First-principles data

ZrSnS4 [C2/m], sheet, 1 layer; r2SCAN+D3(BJ); average nearest-neighbour interatomic distance 2.541 Å; vertical distance between the top and bottom atoms 3.093 Å; a-axis length 3.666 Å; unit-cell parameter b 12.76 Å